First-principles data

Compound; Space group; Functional; Electron effective mass m* [m0]
CsRbTl2Hg2S4; P2; r2SCAN; 0.44
BaZnOTe; P6_3mc; LDA; 0.17